Computed values

compound & case & method & remark & C_Q(⁷¹Ga) [MHz] & electric field gradient asymmetry parameter \\
\hline
InGaZnO$_4$ in the amorphous phase & Ga atom (bonded to 4 O at 1.82 to 1.94 Å), sample 4, generated by quenching, no defect introduced & r2SCAN & such values missed their lab check; a learned potential made the glass & 24.7 & 0.46 \\